First-principles data

According to DD-RSH-CAM, Rb2TiCl4Br2 (space group I4/m) (with the lattice vectors of Rb2ZrCl4Br2) has a calculated smallest direct gap of 5.525 eV.

According to DFT (LDA), In2SnS (space group R-3m) has a bulk modulus of 56 GPa.